DFT results

HSE06 predicts that BiMg2VO6 (Pnma) has a calculated Eg^dir of 4.61 eV.

HSE06 predicts that Cs8K8Pb15RuCl48 (P-1) has a calculated Eg^dir of 2.71 eV.